crystal  space group  method  refractive index  birefringence
HfGeO4  I41/amd  r²SCAN, of the electrons alone, at long wavelengths  1.999  0.104
Ba8Ta14WTcO48  P312  HSE06, on the structure from r²SCAN, of the electrons alone, at long wavelengths  1.888  0.227
ordered Ba0.5Ca0.5H2  P4/nmm  r²SCAN, of the electrons alone, at long wavelengths  1.967  0.009
La2CoHfO6  P21/c  HSE06, on the structure from r²SCAN+U, of the electrons alone, at long wavelengths  2.089  0.033
Li4Sc3Zr7Ir8Cu3Sn6Sb4  Cm  r²SCAN, of the electrons alone, at long wavelengths  4.242  0.026
Mg3Al4O9  P-1  HSE06, of the electrons alone, at long wavelengths  1.698  0.005
LiInHfZrS6  C2/c  r²SCAN, of the electrons alone, at long wavelengths  2.560  0.051
SrBe4SnO7  P63mc  r²SCAN, of the electrons alone, at long wavelengths  1.831  0.002
FeSi22O44(PO4)  P1  HSE06, on the structure from r²SCAN, of the electrons alone, at long wavelengths  1.546  0.014
LuYAl2O6  Pmn21  r²SCAN, of the electrons alone, at long wavelengths  1.958  0.033
GdYGaAlO6  P-1  HSE06, of the electrons alone, at long wavelengths  1.981  0.027
alpha-Sr3(PO4)2  R-3m  HSE06, of the electrons alone, at long wavelengths  1.696  0.008